DFT results

Calculations on HfSn2PtS8 [P3m1] with TM yield an electron effective mass of 0.59 m_0. With vdW-DF3-opt1, we obtain for C10H8N2 [P21/c] a computed min. direct gap of 3.087 eV. With DFT (PBEsol), we obtain for BaCd4GeSi2 [P4/mmm] a second-order elastic constant C33 of 88.04 GPa, a second-order elastic constant C44 of 36.42 GPa, a Hill-averaged Poisson ratio of 0.300, a vL (polycrystal) of 3.829 km s⁻¹, a transverse elastic wave velocity in the polycrystal of 2.046 km s⁻¹ and a θD from elastic constants of 239.8 K. Calculations on sulfur dioxide [Aea2] with HSE06+BSE yield an electron–hole binding energy of the lowest direct excitonic state of 3.492 eV and a spectral position of the lowest-energy bright exciton of 1.448 eV.